Computed values

Q: What does BLYP give for NaLiNb2O6 (No. 146)?
A: The formation energy per atom is -2.81 eV atom⁻¹.

Task: estimate the LDA result for AlInO3 (No. 161) (remark: doubtful: it includes the strain energy of another functional's geometry).
Answer: formation energy per atom -2.60 eV atom⁻¹